Computed values

Formula & Space group & Theory & Result \\
\hline
intermetallic K₂Pt & I4/mcm & r²SCAN+rVV10 & average volume per atom 31.0 Å3/atom \\
intermetallic Ta₄MnAl₇ & R3̄m & DFT (r2SCAN) & net magnetization 0.00 μB/atom \\